First-principles data

monoclinic HfO2 in P21/c, iron at an interstitial site, q = +3, S = 3/2, approximately C_i symmetry
functional: DD-PBE0 on HSE06 geometries
total spin population on the Fe atoms: 2.77 electrons
total spin population on the Hf atoms: 0.00 electrons
total spin population on the O atoms: 0.23 electrons